First-principles data

According to DFT (PBEsol), In6GaP2Sb5 (R3m) has a calculated band gap of 0.00 eV. According to hybrid DFT (HSE06), Ag2ZnBr4 (Aem2) has a calculated band gap of 2.62 eV.